{"compound": "free-standing brookite TiO₂(001) slab with 6 cation layers", "system": "Miller indices referred to a 9.2 × 5.4 × 5.1 Å cell, 3 H₂O adsorbed per 50 Å² surface cell on each side", "method": "PBEsol on r2SCAN+rVV10 geometries", "remark": "the same calculation in r2SCAN+rVV10 missed its lab check", "specific surface energy (mean of both faces, relative to the crystal and free H2O at 0 K) [J/m²]": -0.04, "mean H₂O uptake energy per molecule, relative to the adsorbate-free film (negative if downhill) [eV]": -1.115}
{"compound": "α-cristobalite SiO2(101) with 4.9 single silanols per nm²", "system": "surface O atom (bonded to Si, and to Al of the adsorbate; accepting an H bond from O; 0.2 Å below the adsorbate-free surface's top heavy atom) beside the adsorbed product of the step O-AlMe2* + O3 → O-AlMe(CH2-OOOH)* (earlier: AlMe3 monomer binds at O-H and loses Me as CH4), coverage 0.61 per nm²", "method": "r2SCAN on r2SCAN+rVV10 geometries", "remark": "the product may have lower forms", "ground-state q_Bader(O) [e]": -1.63, "Bader charge of O with the core hole (hole charge included) [e]": -0.91}
{"compound": "amorphous InGaZnO₄ quenched at 3 K/ps", "system": "O atom (bonded to 2 In and 2 Ga; 3.95 Å from the defect) at interstitial H (charge +1; as a hydroxyl; nearest metals Ga at 2.5 Å, Ga at 2.5 Å, In at 2.7 Å, In at 2.7 Å and In at 3.0 Å)", "method": "HSE06 on r2SCAN geometries", "remark": "such values missed their lab check; a learned potential made the glass", "C_Q (e²qQ/h) of ¹⁷O [MHz]": 4.12}
{"compound": "MoF₆ adsorbed on TiN(111) whose next N layer is made up entirely of O, with one H per three O, attached to O", "system": "intact molecule, surface coverage 1.08 nm^-2", "method": "vdW-DF2", "remark": "not checked against measurements; an idealized termination; a bond of the surface opens", "adsorption energy, negative when adsorption is favourable [eV]": -2.55}
{"compound": "TiSi2", "space_group": "Fddd", "system": "free-standing 1.07 nm thick (001) film, with a the shortest axis and c the longest, 5 atomic layers, with 5.1 H atoms/nm² adsorbed in an ordered layer on the top face, 300 K, current along [1-10]", "method": "RPBE on rescaled r2SCAN geometries", "remark": "not checked against measurements; for the clean film: functionals differ widely on its moments", "ballistic conductance normalised by that of the bare film for the same transport direction": 0.972}
{"compound": "dissociative electron attachment to gas-phase ReO₃(OH) producing ReO₃⁻ and OH", "method": "CCSD(T)//ωB97X-D3(BJ)", "remark": "not checked against measurements; some of this molecule's thresholds have a large triples correction", "0 K thermochemical threshold energy [eV]": 1.05}
{"compound": "amorphous In-Ga-Zn oxide (In:Ga:Zn = 10:1:1)", "system": "H atom (of a hydroxyl; nearest O at 0.980 and 2.09 Å; its O has Zn at 2.16 Å (which has 4 O), In at 2.31 Å (6 O), In at 2.34 Å (6 O)) at interstitial H (charge -1; as a hydroxyl; nearest metals Zn at 2.5 Å, In at 2.6 Å, In at 2.6 Å, In at 3.0 Å and In at 3.3 Å)", "method": "HSE06 on r2SCAN geometries", "remark": "such values missed their lab check, which had only other elements; a learned potential made the glass; it may ionize in a larger cell; metals trap two of the electrons, and in HSE06 such forms are almost never as stable as charge +1", "C_Q(²H) [MHz]": 0.258, "EFG asymmetry parameter η": 0.07}
{"compound": "monoclinic gallium(III) oxide", "system": "Cu on the Ga site, charge -1, spin 1/2, on the Ga site with 6 O at a mean 2.00 Å, about C1 symmetry, nucleus: O with 2 Ga at 1.80 to 1.89 Å and 1 Cu at 2.05 Å, 2.05 Å from the atom with the most spin", "method": "r2SCAN on HSE06 geometries", "remark": "in a test radical the isotropic part was over 25% off the all-electron value", "isotropic part of the ¹⁷O hyperfine tensor [MHz]": -18.9, "b(¹⁷O) in A∥ = a + 2b [MHz]": -7.37}